Simulation summary

r²SCAN gives TiW<sub>3</sub>N<sub>4</sub> (space group C2, No. 5) a bulk modulus of 380 GPa.

r²SCAN gives MgB<sub>2</sub>O<sub>4</sub> (space group C2/c, No. 15) a bulk modulus of 71 GPa.

r²SCAN predicts that V<sub>6</sub>MnSn (space group Pm-3, No. 200) has a bulk modulus of 155 GPa.

r2SCAN+rVV10 predicts that MgGa2As2 (space group R-3m) has a bulk modulus of 68 GPa.

r²SCAN gives CrFeAs (space group P-62m) a bulk modulus of 79 GPa.

r2SCAN+rVV10 predicts that Sb4Te3Se3 (space group Cm) has a bulk modulus of 32 GPa.

r2SCAN+rVV10 predicts that Sr<sub>2</sub>PtHg (space group Amm2, No. 38) has a bulk modulus of 45 GPa.

r²SCAN predicts that ScZrTa<sub>3</sub>Os<sub>5</sub> (space group R3m, No. 160) has a bulk modulus of 264 GPa.